r2SCAN+rVV10 run on amorphous Zr39Te61 oxide (remark: a learned potential made the glass; this method failed its lab check; its conductivities tend to be low) finished: κAF at 600 K = 0.666 W m-1 K-1
r2SCAN+rVV10 run on a-Si0.89Ge0.11O2 (remark: a learned potential made the glass; this method failed its lab check; its conductivities tend to be low) finished: κAF at 100 K = 0.449 W m-1 K-1, κAF at 150 K = 0.612 W m-1 K-1, κAF at 200 K = 0.722 W m-1 K-1, κAF at 250 K = 0.801 W m-1 K-1, κAF at 400 K = 0.942 W m-1 K-1, κAF at 500 K = 0.994 W m-1 K-1
r2SCAN+rVV10 run on glassy ZnO-MgO-SnO2-In2O3 (molar ratio 38.9:29.2:23.8:8.1) (remark: a learned potential made the glass; this method failed its lab check; its conductivities tend to be low) finished: κAF at 600 K = 0.938 W m-1 K-1
r2SCAN+rVV10 run on amorphous Sb8Se92 (remark: a learned potential made the glass; this method failed its lab check; its conductivities tend to be low) finished: κAF at 600 K = 0.131 W m-1 K-1
r2SCAN+rVV10 run on a-Zr0.57Ti0.22Y0.21O1.895 (remark: a learned potential made the glass; this method failed its lab check; its conductivities tend to be low) finished: κAF at 600 K = 1.21 W m-1 K-1
r2SCAN+rVV10 run on amorphous Si56B25Ge10Li9 oxide (remark: a learned potential made the glass; this method failed its lab check; its conductivities tend to be low) finished: κAF at 100 K = 0.409 W m-1 K-1, κAF at 150 K = 0.548 W m-1 K-1, κAF at 200 K = 0.642 W m-1 K-1, κAF at 250 K = 0.710 W m-1 K-1, κAF at 400 K = 0.835 W m-1 K-1, κAF at 500 K = 0.883 W m-1 K-1
r2SCAN+rVV10 run on a-In0.73Si0.27O1.635 (remark: a learned potential made the glass; this method failed its lab check; its conductivities tend to be low) finished: κAF at 100 K = 0.394 W m-1 K-1, κAF at 150 K = 0.507 W m-1 K-1, κAF at 200 K = 0.582 W m-1 K-1, κAF at 250 K = 0.633 W m-1 K-1, κAF at 400 K = 0.715 W m-1 K-1, κAF at 500 K = 0.741 W m-1 K-1
r2SCAN+rVV10 run on a-In0.54Zn0.46O1.27 (remark: a learned potential made the glass; this method failed its lab check; its conductivities tend to be low) finished: κAF at 600 K = 0.896 W m-1 K-1